First-principles data

With r2SCAN, we obtain for SmPt₂Si₂ (P4/nmm) a closest Pt–Si contact distance of 2.41 Å and a closest Sm–Si contact distance of 3.20 Å.
With r2SCAN, we obtain for Ca₃CuGa₃Si₂ (P6̄2m) a closest Ga–Si contact distance of 2.68 Å, a closest Cu–Ga contact distance of 2.72 Å and a closest Ca–Cu contact distance of 2.87 Å.